Simulation summary

tetragonal Ag₄TeS₅ (I4/m, tetragonal) | r²SCAN+rVV10 | volume: 19.1 Å³/atom